DFT results

With r²SCAN, we obtain for In on Zn's site next to interstitial H in zinc-blende ZnSe [F-43m] (charge 0, C3v symmetry) a d(H–In) at the defect (64-atom host supercell, 1 k-point) of 1.802 Å and a total spin magnetic moment of 0 μ_B.

With RPBE at r2SCAN's lattice, we obtain for the H_i–In_Cd pair in zinc-blende cadmium telluride (q = 0, C3v) a d(H–In) at the defect (64-atom host supercell, 1 k-point) of 1.791 Å.